First-principles data

With PET-OMAD-S (machine-learned potential), we obtain for monoclinic Al₆N₅As [Pm, #6] a shear modulus (Hill average) of 91.42 GPa and a Young's modulus (Hill average) of 229.6 GPa.
With Stillinger-Weber (force field), we obtain for trigonal Zn₆S₅Te [P3m1, #156] a shear modulus (Hill average) of 33.83 GPa, a Young's modulus (Hill average) of 91.61 GPa, an elastic constant C11 of 178.9 GPa, an elastic constant C12 of 92.53 GPa, an elastic constant C13 of 72.14 GPa and an elastic constant C33 of 129.6 GPa.
Calculations on K2Ag2SeTe [P4mm] with PET-OMat-S (machine-learned potential) yield a shear modulus (Hill average) of 12.65 GPa, a Young's modulus (Hill average) of 32.31 GPa, an elastic constant C11 of 47.21 GPa, an elastic constant C12 of 8.86 GPa, an elastic constant C13 of 16.73 GPa and an elastic constant C33 of 38.08 GPa.
Calculations on trigonal CaZn₅O₆ [P31m, #157] with MACE-MPA-0 (machine-learned potential) yield a shear modulus (Hill average) of 32.10 GPa, a Young's modulus (Hill average) of 88.10 GPa, an elastic constant C11 of 162.2 GPa, an elastic constant C12 of 99.83 GPa, an elastic constant C13 of 89.23 GPa and an elastic constant C33 of 155.2 GPa.
Calculations on cubic K₂TaSbO₆ [Fm3̄m, #225] with r2SCAN yield a shear modulus (Hill average) of 131.9 GPa, a Young's modulus (Hill average) of 322.2 GPa, an elastic constant C11 of 419.6 GPa, an elastic constant C12 of 78.85 GPa and an elastic constant C44 of 111.1 GPa.
Calculations on monoclinic Ga₃V₃N₈ [Pm, #6] with PET-OMat-S (machine-learned potential) yield a shear modulus (Hill average) of 45.14 GPa, a Young's modulus (Hill average) of 121.4 GPa, a Poisson's ratio (Hill average) of 0.344, a longitudinal speed of sound in a polycrystal of 6.604 km/s, a transverse speed of sound in a polycrystal of 3.217 km/s and an elastic Debye temperature of 458.9 K.
With PET-OMat-S (machine-learned potential), we obtain for orthorhombic HgPb₃STe₃ [Pmm2, #25] a shear modulus (Hill average) of 13.91 GPa and a Young's modulus (Hill average) of 35.67 GPa.
Calculations on orthorhombic Mn₂Ni₂N [Cmmm, #65] with MACE-MPA-0 (machine-learned potential) yield a shear modulus (Hill average) of 72.87 GPa and a Young's modulus (Hill average) of 189.9 GPa.
With MACE-MPA-0 (machine-learned potential), we obtain for cubic TiRuTe [F4̄3m, #216] (at the lattice parameters of TiFeTe) a shear modulus (Hill average) of 41.46 GPa, a Young's modulus (Hill average) of 119.0 GPa, an elastic constant C11 of 355.6 GPa, an elastic constant C12 of 277.6 GPa, an elastic constant C44 of 43.17 GPa and a Poisson's ratio (Hill average) of 0.435.
With MACE-MPA-0 (machine-learned potential), we obtain for ZrCu2Hg [Fm-3m] a shear modulus (Hill average) of 48.42 GPa, a Young's modulus (Hill average) of 128.0 GPa, an elastic constant C11 of 150.6 GPa, an elastic constant C12 of 104.6 GPa, an elastic constant C44 of 79.26 GPa and a Poisson's ratio (Hill average) of 0.322.
In the lab, Ge (Fd-3m) shows a shear modulus of 54.6 GPa, a Young's modulus of 128 GPa, a C11 of 128.5 GPa (cubic, 298 K), a C12 of 48.26 GPa, a C44 of 67 GPa (diamond, single crystal) and a Poisson's ratio of 0.278 (close to -s12/s11, cube-axis value). With PBE, we obtain for Ge a shear modulus (Hill average) of 44.80 GPa, a Young's modulus (Hill average) of 107.4 GPa, an elastic constant C11 of 104.2 GPa, an elastic constant C12 of 37.06 GPa, an elastic constant C44 of 54.35 GPa and a Poisson's ratio (Hill average) of 0.199.
With MACE-MPA-0 (machine-learned potential), we obtain for orthorhombic ZnCdTa₂O₇ [Imma, #74] a shear modulus (Hill average) of 82.58 GPa, a Young's modulus (Hill average) of 209.9 GPa, a Poisson's ratio (Hill average) of 0.271, a longitudinal speed of sound in a polycrystal of 5.871 km/s, a transverse speed of sound in a polycrystal of 3.291 km/s and an elastic Debye temperature of 464.9 K.
Calculations on orthorhombic ZrGeO₄ [Pmn2₁, #31] with SevenNet-0+D3(BJ) (machine-learned potential) yield a shear modulus (Hill average) of 91.51 GPa and a Young's modulus (Hill average) of 239.0 GPa.
With PBEsol, we obtain for orthorhombic CaZn₃O₄ [Amm2, #38] a shear modulus (Hill average) of 24.54 GPa, a Young's modulus (Hill average) of 68.53 GPa, a Poisson's ratio (Hill average) of 0.396, a longitudinal speed of sound in a polycrystal of 5.583 km/s and a transverse speed of sound in a polycrystal of 2.315 km/s.
With rigid-ion Morse (force field), we obtain for tetragonal Sr₃Zr₂SnO₉ [P4/mmm, #123] a shear modulus (Hill average) of 98.62 GPa, a Young's modulus (Hill average) of 248.6 GPa, an elastic constant C11 of 367.2 GPa, an elastic constant C12 of 76.14 GPa, an elastic constant C13 of 77.45 GPa and an elastic constant C33 of 358.1 GPa.
With PET-OMat-S (machine-learned potential), we obtain for L12 NbZn₃ [Pm3̄m, #221] a shear modulus (Hill average) of 70.07 GPa, a Young's modulus (Hill average) of 176.9 GPa, an elastic constant C11 of 188.6 GPa, an elastic constant C12 of 91.84 GPa, an elastic constant C44 of 89.84 GPa and a Poisson's ratio (Hill average) of 0.262.